Calculations on Ca4MgSe5 (space group R-3m) (300 K) with r2SCAN+rVV10 yield a phonon frequency below which 50% of the heat is carried for a grain size of 100 nm of 97 cm⁻¹ and a phonon frequency below which 90% of the heat is carried for a grain size of 100 nm of 146 cm⁻¹.